Simulation summary

At the r2SCAN level, a hydrogen dopant on an arsenic site in cubic BAs (defect charge -1, 1 unpaired spin, with off-site relaxation of H) shows an off-center displacement of H of 0.93 Å.
At the r2SCAN level, a hydrogen dopant on an oxygen site in zincite (ZnO) (q = +1) shows an off-center displacement of H of 0.17 Å.
At the r2SCAN level, a hydrogen dopant on a phosphorus site in cubic GaP (neutral, H relaxed off-center, resembling a vacancy-interstitial pair) shows an off-center displacement of H of 1.23 Å.
According to r2SCAN, a hydrogen dopant on a nitrogen site in α-GaN (neutral, H relaxed off-center, resembling a vacancy-interstitial pair) has an off-center displacement of H of 1.18 Å.
At the r2SCAN level, a hydrogen dopant on an oxygen site in ZnInGaO₄ in R3m (ordered structural model, O site with 1 Ga and 3 Zn nearest neighbors, q = +1) shows an off-center displacement of H of 0.39 Å.
At the r2SCAN level, a hydrogen dopant on a nitrogen site in hexagonal InN (q = +2) shows an off-center displacement of H of 0.19 Å.